* 4H-silicon carbide, Mo on the Si site, 4H polytype, charge +1, spin 1/2, on the quasi-cubic site of Si, about Cs symmetry, nucleus: Si with 4 C at 1.87 to 1.90 Å, 3.08 Å from the atom with the most spin, mean of 2 alike: HSE (remark: the isotropic part lacks core polarization) weakest principal silicon-29 hyperfine coupling -38.7 MHz, median-magnitude eigenvalue of A(²⁹Si) -39.3 MHz, largest-magnitude principal value of the ²⁹Si hyperfine tensor -47.1 MHz